DFT results

[r2SCAN+U] tetragonal Ba2SrFe2TiO8 (P4/mmm), native O interstitial: relaxation volume Ω_rel of an interstitial oxygen atom = 3.6 Å3, change in the cell's net magnetic moment due to a single oxygen interstitial = 0.00 Bohr magnetons, magnitude of the volume change on inserting one O atom = 3.6 Å3